At the r2SCAN+rVV10 level, iPrOH adsorbed on bare cubic TaN(100), distorted (coverage 0.65 per nm², intact) (remark: the thin slab distorts; the surface is metastable, as it has a lower form) shows a shortest O-Ta bond length between adsorbate and surface of 2.22 Å, a largest Δd(C-O) on adsorption of 0.029 Å, a largest Δd(O-H) on adsorption of 0.015 Å and a largest Δr(C–C) upon adsorption of -0.010 Å.